DFT results

Formula  Space group  Case  Functional  Remark  Result
HfZrO4  Pc  Al on Zr's site next to W on Hf's site, polar orthorhombic phase, Hf and Zr in alternate (001) planes, charge -2, spin 3/2, about C1 symmetry, nucleus: O with 1 Hf at 2.03 Å and 2 Zr at 2.03 to 2.14 Å, 2.89 Å from the atom with the most spin  PBEsol on HSE06 geometries  -  isotropic ¹⁷O HFCC -7.08 MHz; uniaxial hyperfine constant b of the oxygen-17 nucleus (A∥ = a + 2b) -0.76 MHz; integrated spin magnetization in the atom's Voronoi volume 0.032 electrons
monoclinic ZrO₂  P2₁/c  complex of a vacant oxygen site and titanium substituting for zirconium, charge -1, spin 1/2, on the O site with 3 Zr at a mean 2.09 Å, about C1 symmetry, nucleus: O with 2 Zr at 2.03 to 2.05 Å and 1 Ti at 2.06 Å, 2.06 Å from the atom with the most spin  HSE06  -  isotropic ¹⁷O HFCC 5.06 MHz; uniaxial hyperfine constant b of the oxygen-17 nucleus (A∥ = a + 2b) -1.73 MHz; ¹⁷O nuclear quadrupole coupling e²Qq/h 0.60 MHz; EFG asymmetry parameter η 0.67; integrated spin magnetization in the atom's Voronoi volume 0.009 electrons; spin-up minus spin-down s occupation in the atom's PAW sphere -0.001 electrons
monoclinic HfO2  P21/c  Ba on Hf's site next to C on O's site, charge +1, spin 1/2, on the O site with 3 Hf at a mean 2.08 Å, about C1 symmetry, nucleus: O with 4 Hf at 2.09 to 2.25 Å, 2.62 Å from the atom with the most spin  HSE06  this charge is never the stable one  isotropic ¹⁷O HFCC -12.5 MHz; uniaxial hyperfine constant b of the oxygen-17 nucleus (A∥ = a + 2b) -3.08 MHz; ¹⁷O nuclear quadrupole coupling e²Qq/h -1.06 MHz; EFG asymmetry parameter η 0.88; integrated spin magnetization in the atom's Voronoi volume 0.022 electrons; spin-up minus spin-down s occupation in the atom's PAW sphere 0.001 electrons
corundum (Al₂O₃)  -  complex of zinc substituting for aluminum and yttrium substituting for aluminum, charge +2, spin 3/2, about C1 symmetry, nucleus: O with 3 Al at 1.87 to 2.01 Å, 4.75 Å from the atom with the most spin  HSE06  the ground state is unsure  isotropic ¹⁷O HFCC -14.8 MHz; uniaxial hyperfine constant b of the oxygen-17 nucleus (A∥ = a + 2b) -35.7 MHz; ¹⁷O nuclear quadrupole coupling e²Qq/h -11.5 MHz; EFG asymmetry parameter η 0.26; integrated spin magnetization in the atom's Voronoi volume 0.670 electrons; spin-up minus spin-down s occupation in the atom's PAW sphere 0.010 electrons
beta-Ga2O3  C2/m  Fe on Ga's site next to S on O's site, charge 0, spin 5/2, on the O site with 3 Ga at a mean 1.91 Å and the Ga site with 6 O at a mean 2.00 Å, about C1 symmetry, nucleus: O with 2 Ga at 1.83 to 1.93 Å and 1 Fe at 1.97 Å, 1.97 Å from the atom with the most spin  r2SCAN on HSE06 geometries  in a test radical the isotropic part was over 25% off the all-electron value  isotropic ¹⁷O HFCC -17.3 MHz; uniaxial hyperfine constant b of the oxygen-17 nucleus (A∥ = a + 2b) -2.71 MHz